Computed values

DFT (r2SCAN) run on InGaSb2 (P4/nmm) finished: formation energy = 0.0 eV per atom
DFT (r2SCAN) run on Al3BP4 (R3m) finished: formation energy = -0.5 eV per atom